First-principles data

gaseous As(NH2)3, name: triaminoarsine
functional: ωB97X-D3(BJ)
shortest As-N distance (center to ligand): 1.840 Å
longest As-N distance (center to ligand): 1.854 Å
smallest N-As-N angle: 91 degrees
largest N-As-N angle: 108 degrees